Si_Al at the (211) twin boundary in θ-CuAl$_2$, solute at the most compressed Al site of the GB, 1 atom per 0.74 nm²
functional: r²SCAN
remark: not checked against measurements
solute segregation energy, referenced to a substitutional site in bulk CuAl$_2$ (negative values favour segregation): -0.09 eV